First-principles data

compound & space group & case & theory & energy relative to the unstrained structure [meV per atom] & mean in-plane stress σ∥ (positive = tensile) [GPa] \\
\hline
AgCuB2S4 & I-4 & (100) in-plane biaxial strain of +2.4% & PET-OMat-S+D3(BJ) (machine-learned potential) & 7.420 & 3.277 \\